Simulation summary

PET-OMat-S (machine-learned potential) gives orthorhombic Rb2SrCaAsP (Pmm2) (1 + 1 superlattice) a volume of 36.9 Å³ per atom.